- Mg4Ga2N (I41/amd, #141): r2SCAN free-carrier plasma frequency 3.85 eV, Fermi-surface rms average of vF 9.32 ×10⁵ m/s, ρ0 × λ 31.6 ×10⁻¹⁶ Ω m², lowest plasma frequency ωp 2.12 eV, maximum plasma frequency 4.47 eV, resistivity scaling figure of merit ρλ for the best axis 23.7 ×10⁻¹⁶ Ω m²
- Ta5Ga2Sn (Fmmm, #69): r2SCAN free-carrier plasma frequency 2.95 eV, Fermi-surface rms average of vF 3.09 ×10⁵ m/s, ρ0 × λ 18.9 ×10⁻¹⁶ Ω m², lowest plasma frequency ωp 2.48 eV, maximum plasma frequency 3.56 eV, resistivity scaling figure of merit ρλ for the best axis 14.8 ×10⁻¹⁶ Ω m²
- Y5Pd6 (Cmmm, #65): r2SCAN free-carrier plasma frequency 3.61 eV, Fermi-surface rms average of vF 4.12 ×10⁵ m/s, ρ0 × λ 17.7 ×10⁻¹⁶ Ω m², lowest plasma frequency ωp 3.10 eV, maximum plasma frequency 4.33 eV, resistivity scaling figure of merit ρλ for the best axis 12.7 ×10⁻¹⁶ Ω m²
- La2NiIr3Sn4 (P-4m2, #115): r2SCAN free-carrier plasma frequency 3.60 eV, Fermi-surface rms average of vF 4.47 ×10⁵ m/s, ρ0 × λ 18.2 ×10⁻¹⁶ Ω m², lowest plasma frequency ωp 1.94 eV, maximum plasma frequency 4.19 eV, resistivity scaling figure of merit ρλ for the best axis 13.6 ×10⁻¹⁶ Ω m²
- Ga5Bi (Cmmm, #65): r2SCAN free-carrier plasma frequency 8.92 eV, Fermi-surface rms average of vF 12.9 ×10⁵ m/s, ρ0 × λ 8.38 ×10⁻¹⁶ Ω m², lowest plasma frequency ωp 8.52 eV, maximum plasma frequency 9.24 eV, resistivity scaling figure of merit ρλ for the best axis 7.76 ×10⁻¹⁶ Ω m²
- Ti2TlC MAX phase: r2SCAN free-carrier plasma frequency 3.56 eV, Fermi-surface rms average of vF 5.17 ×10⁵ m/s, ρ0 × λ 20.9 ×10⁻¹⁶ Ω m², lowest plasma frequency ωp 1.69 eV, maximum plasma frequency 4.19 eV, resistivity scaling figure of merit ρλ for the best axis 15.2 ×10⁻¹⁶ Ω m²
- Ta3Fe8Al (P3m1): r2SCAN free-carrier plasma frequency 2.28 eV, Fermi-surface rms average of vF 2.12 ×10⁵ m/s, ρ0 × λ 21.6 ×10⁻¹⁶ Ω m², lowest plasma frequency ωp 2.08 eV, maximum plasma frequency 2.37 eV, resistivity scaling figure of merit ρλ for the best axis 20.4 ×10⁻¹⁶ Ω m²
- SrMg5Ga2 (Immm, #71): r2SCAN free-carrier plasma frequency 4.49 eV, Fermi-surface rms average of vF 6.91 ×10⁵ m/s, ρ0 × λ 17.7 ×10⁻¹⁶ Ω m², lowest plasma frequency ωp 4.33 eV, maximum plasma frequency 4.63 eV, resistivity scaling figure of merit ρλ for the best axis 16.4 ×10⁻¹⁶ Ω m²
- W3MnB4 (Pmm2, #25): r2SCAN free-carrier plasma frequency 4.86 eV, Fermi-surface rms average of vF 5.54 ×10⁵ m/s, ρ0 × λ 12.4 ×10⁻¹⁶ Ω m², lowest plasma frequency ωp 4.28 eV, maximum plasma frequency 5.63 eV, resistivity scaling figure of merit ρλ for the best axis 8.72 ×10⁻¹⁶ Ω m²
- CaPdSn (Pnma, #62): r2SCAN free-carrier plasma frequency 3.86 eV, Fermi-surface rms average of vF 5.99 ×10⁵ m/s, ρ0 × λ 21.0 ×10⁻¹⁶ Ω m², lowest plasma frequency ωp 3.24 eV, maximum plasma frequency 4.16 eV, resistivity scaling figure of merit ρλ for the best axis 17.6 ×10⁻¹⁶ Ω m²
- Mn3Zn7 (C2/m, #12): r2SCAN free-carrier plasma frequency 6.36 eV, Fermi-surface rms average of vF 7.29 ×10⁵ m/s, ρ0 × λ 11.1 ×10⁻¹⁶ Ω m², lowest plasma frequency ωp 5.82 eV, maximum plasma frequency 6.71 eV, resistivity scaling figure of merit ρλ for the best axis 9.70 ×10⁻¹⁶ Ω m²
- Ca5Pt2Ge (I4/mcm, #140): r2SCAN free-carrier plasma frequency 2.20 eV, Fermi-surface rms average of vF 2.96 ×10⁵ m/s, ρ0 × λ 33.8 ×10⁻¹⁶ Ω m², lowest plasma frequency ωp 1.90 eV, maximum plasma frequency 2.34 eV, resistivity scaling figure of merit ρλ for the best axis 30.8 ×10⁻¹⁶ Ω m²
- SrAlBi (Pnma, #62): r²SCAN+rVV10 free-carrier plasma frequency 1.50 eV, Fermi-surface rms average of vF 3.92 ×10⁵ m/s, ρ0 × λ 93.5 ×10⁻¹⁶ Ω m², lowest plasma frequency ωp 1.17 eV, maximum plasma frequency 1.92 eV, resistivity scaling figure of merit ρλ for the best axis 57.5 ×10⁻¹⁶ Ω m²
- CaMgCu10 (Pmmm, #47): r2SCAN free-carrier plasma frequency 5.89 eV, Fermi-surface rms average of vF 7.86 ×10⁵ m/s, ρ0 × λ 11.6 ×10⁻¹⁶ Ω m², lowest plasma frequency ωp 5.18 eV, maximum plasma frequency 7.04 eV, resistivity scaling figure of merit ρλ for the best axis 8.63 ×10⁻¹⁶ Ω m²
- AgZn6Ga12 (R-3, #148): r2SCAN free-carrier plasma frequency 5.39 eV, Fermi-surface rms average of vF 8.30 ×10⁵ m/s, ρ0 × λ 15.0 ×10⁻¹⁶ Ω m², lowest plasma frequency ωp 5.26 eV, maximum plasma frequency 5.63 eV, resistivity scaling figure of merit ρλ for the best axis 14.0 ×10⁻¹⁶ Ω m²
- Ca5Pt2Bi (I4/mcm): r2SCAN free-carrier plasma frequency 2.22 eV, Fermi-surface rms average of vF 2.93 ×10⁵ m/s, ρ0 × λ 31.4 ×10⁻¹⁶ Ω m², lowest plasma frequency ωp 1.82 eV, maximum plasma frequency 2.40 eV, resistivity scaling figure of merit ρλ for the best axis 27.3 ×10⁻¹⁶ Ω m²
- MgZr2Co3 (P4/mmm, #123): r2SCAN free-carrier plasma frequency 3.24 eV, Fermi-surface rms average of vF 4.18 ×10⁵ m/s, ρ0 × λ 21.2 ×10⁻¹⁶ Ω m², lowest plasma frequency ωp 2.31 eV, maximum plasma frequency 3.61 eV, resistivity scaling figure of merit ρλ for the best axis 16.9 ×10⁻¹⁶ Ω m²
- Ag2Au2Zn7 (Imm2, #44): r2SCAN free-carrier plasma frequency 6.68 eV, Fermi-surface rms average of vF 11.4 ×10⁵ m/s, ρ0 × λ 13.1 ×10⁻¹⁶ Ω m², lowest plasma frequency ωp 6.02 eV, maximum plasma frequency 7.70 eV, resistivity scaling figure of merit ρλ for the best axis 10.4 ×10⁻¹⁶ Ω m²
- ordered Ta2.5Nb0.5Mn2 (P4/mmm, #123): r2SCAN free-carrier plasma frequency 4.24 eV, Fermi-surface rms average of vF 5.03 ×10⁵ m/s, ρ0 × λ 14.4 ×10⁻¹⁶ Ω m², lowest plasma frequency ωp 3.05 eV, maximum plasma frequency 4.72 eV, resistivity scaling figure of merit ρλ for the best axis 11.9 ×10⁻¹⁶ Ω m²
- ordered ScGe0.5Si0.5 (P21/m, #11): r2SCAN free-carrier plasma frequency 3.82 eV, Fermi-surface rms average of vF 4.74 ×10⁵ m/s, ρ0 × λ 16.4 ×10⁻¹⁶ Ω m², lowest plasma frequency ωp 2.04 eV, maximum plasma frequency 5.69 eV, resistivity scaling figure of merit ρλ for the best axis 7.39 ×10⁻¹⁶ Ω m²
- La2MgGe6 (C2/m): r2SCAN free-carrier plasma frequency 2.08 eV, Fermi-surface rms average of vF 4.55 ×10⁵ m/s, ρ0 × λ 56.6 ×10⁻¹⁶ Ω m², lowest plasma frequency ωp 1.68 eV, maximum plasma frequency 2.54 eV, resistivity scaling figure of merit ρλ for the best axis 40.9 ×10⁻¹⁶ Ω m²
- Pt5AgZn4 (P4/mmm, #123): r2SCAN free-carrier plasma frequency 7.11 eV, Fermi-surface rms average of vF 10.6 ×10⁵ m/s, ρ0 × λ 10.8 ×10⁻¹⁶ Ω m², lowest plasma frequency ωp 7.06 eV, maximum plasma frequency 7.13 eV, resistivity scaling figure of merit ρλ for the best axis 10.2 ×10⁻¹⁶ Ω m²
- Ca2Pd3Al5 (Ibam, #72): r2SCAN free-carrier plasma frequency 3.46 eV, Fermi-surface rms average of vF 4.55 ×10⁵ m/s, ρ0 × λ 20.0 ×10⁻¹⁶ Ω m², lowest plasma frequency ωp 3.36 eV, maximum plasma frequency 3.54 eV, resistivity scaling figure of merit ρλ for the best axis 19.1 ×10⁻¹⁶ Ω m²
- TiNb14Ir (Cmmm, #65): r2SCAN free-carrier plasma frequency 5.25 eV, Fermi-surface rms average of vF 4.01 ×10⁵ m/s, ρ0 × λ 7.85 ×10⁻¹⁶ Ω m², lowest plasma frequency ωp 4.28 eV, maximum plasma frequency 6.49 eV, resistivity scaling figure of merit ρλ for the best axis 5.24 ×10⁻¹⁶ Ω m²
- Ti3VAl2C2 (P3m1, #156): r2SCAN free-carrier plasma frequency 3.14 eV, Fermi-surface rms average of vF 3.31 ×10⁵ m/s, ρ0 × λ 19.9 ×10⁻¹⁶ Ω m², lowest plasma frequency ωp 2.05 eV, maximum plasma frequency 3.56 eV, resistivity scaling figure of merit ρλ for the best axis 16.4 ×10⁻¹⁶ Ω m²
- PtBi4 (I41/a, #88): r²SCAN+rVV10 free-carrier plasma frequency 3.62 eV, Fermi-surface rms average of vF 5.46 ×10⁵ m/s, ρ0 × λ 22.8 ×10⁻¹⁶ Ω m², lowest plasma frequency ωp 3.61 eV, maximum plasma frequency 3.65 eV, resistivity scaling figure of merit ρλ for the best axis 21.6 ×10⁻¹⁶ Ω m²
- V (Fddd): r2SCAN free-carrier plasma frequency 6.72 eV, Fermi-surface rms average of vF 4.40 ×10⁵ m/s, ρ0 × λ 5.00 ×10⁻¹⁶ Ω m², lowest plasma frequency ωp 5.59 eV, maximum plasma frequency 8.17 eV, resistivity scaling figure of merit ρλ for the best axis 3.68 ×10⁻¹⁶ Ω m²; vs measured: V (Im-3m): plasma energy = 5.29 eV (from infrared Drude fit, optical)
- Ca2PtAl3 (P63/mmc, #194): r2SCAN free-carrier plasma frequency 3.50 eV, Fermi-surface rms average of vF 4.88 ×10⁵ m/s, ρ0 × λ 21.1 ×10⁻¹⁶ Ω m², lowest plasma frequency ωp 3.08 eV, maximum plasma frequency 3.69 eV, resistivity scaling figure of merit ρλ for the best axis 20.6 ×10⁻¹⁶ Ω m²
- Sr2ScPt4Ge3 (P-4m2, #115): r2SCAN free-carrier plasma frequency 3.59 eV, Fermi-surface rms average of vF 4.99 ×10⁵ m/s, ρ0 × λ 19.5 ×10⁻¹⁶ Ω m², lowest plasma frequency ωp 2.66 eV, maximum plasma frequency 3.98 eV, resistivity scaling figure of merit ρλ for the best axis 15.8 ×10⁻¹⁶ Ω m²
- gamma-brass Pt2Zn11: r2SCAN free-carrier plasma frequency 4.69 eV, Fermi-surface rms average of vF 11.6 ×10⁵ m/s, ρ0 × λ 26.9 ×10⁻¹⁶ Ω m²
- ZrPt5Ga (P4/mmm, #123): r2SCAN free-carrier plasma frequency 4.31 eV, Fermi-surface rms average of vF 6.69 ×10⁵ m/s, ρ0 × λ 19.4 ×10⁻¹⁶ Ω m², lowest plasma frequency ωp 3.21 eV, maximum plasma frequency 4.77 eV, resistivity scaling figure of merit ρλ for the best axis 15.8 ×10⁻¹⁶ Ω m²
- ScCr6GaGe5 (Pm, #6): r2SCAN free-carrier plasma frequency 1.69 eV, Fermi-surface rms average of vF 2.50 ×10⁵ m/s, ρ0 × λ 45.4 ×10⁻¹⁶ Ω m², lowest plasma frequency ωp 0.94 eV, maximum plasma frequency 2.15 eV, resistivity scaling figure of merit ρλ for the best axis 30.6 ×10⁻¹⁶ Ω m²